DFT results

According to hybrid DFT (HSE06), a pair made of carbon at the oxygen position and tantalum at the hafnium position in monoclinic HfO2 (charge 0, spin 1/2, on the O site with 4 Hf at a mean 2.20 Å, about C1 symmetry, nucleus: Ta with 6 O at 1.96 to 2.26 Å and 1 C at 2.03 Å, part of the defect, 2.03 Å from the atom with the most spin) (remark: this charge is never the stable one) has a net spin on the atom (in its Voronoi cell) of -0.009 electrons, a net s spin on the atom (in its PAW sphere) of -0.017 electrons, a net d spin on the atom (in its PAW sphere) of -0.012 electrons and a net f spin on the atom (in its PAW sphere) of 0.005 electrons.